Computed values

With r²SCAN, we obtain for Pt replacing La (Pt_La) in cubic La2O3 in Ia-3 (on the 24d site with 6 O neighbours at a mean 2.45 Å) a d_NN(Pt–O) at q = -3 of 2.00 Å and a Δr(Pt) from the lattice site, q = -3 of 1.73 Å.